Simulation summary

| Compound | Symmetry | System | Functional | Remark | Result |
|---|---|---|---|---|---|
| Nb2Mg3O8 | Cmce, no. 64 | Nb on the Mg site (NbMg), site 4a at 0 0 0 | DD-RSH-CAM | - | trap level E_t − E_v (+3/+2) 2.98 eV; trap depth E_c − E_t (+3/+2) 4.97 eV; trap level E_t − E_v (+2/+1) 4.34 eV; trap depth E_c − E_t (+2/+1) 3.61 eV; trap level E_t − E_v (+1/0) 5.78 eV; donor ionization energy (+1/0) 2.17 eV |
| Ti7ZrN8 | Fm-3m, no. 225 | vacancy-mediated N self-diffusion, path: the easiest | r2SCAN on a learned potential's paths | - | E_m 3.09 eV |
| Ga3IrSc3Si2 (10-10) surface | P-62m, no. 189 | outermost layer Sc, subsurface Si | r2SCAN | - | workfunction 3.6 eV |
| WCaBa2O6 (001) surface | I4/m, no. 87 | outermost layer O, subsurface 2 Ba, from the bulk band edges | r2SCAN | - | CBM depth below vacuum 1.3 eV |
| Ti3Ba4O10 | Fmm2, no. 42 | Ho incorporated on the Ba sublattice (HoBa), site 8c at 0 0.07 0, in the growth that favours it most | r2SCAN with HSE06 band edges | further charges may be stable | E_form at the VBM (q = +1) -2.61 eV |
| MgO | Fm-3m, no. 225 | magnesium–oxygen divacancy (VMg–VO) | HSE06 | - | pairing energy ((V_Mg-V_O)^+1 formed from V_Mg^-1 + V_O^+2, positive = bound) 2.00 eV; pairing energy ((V_Mg-V_O)^0 formed from V_Mg^-2 + V_O^+2, positive = bound) 2.60 eV; pairing energy ((V_Mg-V_O)^-1 formed from V_Mg^-2 + V_O^+1, positive = bound) 1.35 eV; pairing energy ((V_Mg-V_O)^-2 formed from V_Mg^-2 + V_O^0, positive = bound) 0.12 eV |
| monoclinic VInO4 (001) surface | C2/m, no. 12 | outermost layer 2 O, subsurface In, from the bulk band edges | HSE06 | - | CBM depth below vacuum 3.9 eV |
| BiSiTe3 | R-3 | (10-17) surface, ending in Te over Te (out of SiTe), Si (out of SiTe), BiTe and Te | r2SCAN+rVV10 | - | surface formation energy 0.3 J/m2 |
| SnNiSc | P-62m, no. 189 | W in dilute solid solution | r2SCAN | it replaces Sc | ΔH_soln (at solute saturation) 1.61 eV; volume change -4.5 Å³ per solute atom |
| BaCu2O2 | I41/amd | Fe on Cu's site | HSE06 | - | trap level E_t − E_v (+1/0) 1.44 eV; donor ionization energy (+1/0) 1.15 eV |
| Pd5B2 (001) surface | C2/c, no. 15 | outermost layer B (out of PdB), subsurface Pd (out of PdB) and Pd | r2SCAN | - | isotropic surface stress f (tensile positive) 2.4 N/m |
| InSiO3 | P-31m, no. 162 | Si monovacancy (VSi) | HSE06 | further charges may be stable | trap level E_t − E_v (−2/−3) 1.98 eV; trap depth E_c − E_t (−2/−3) 2.37 eV; trap level E_t − E_v (−3/−4) 2.25 eV; trap depth E_c − E_t (−3/−4) 2.10 eV |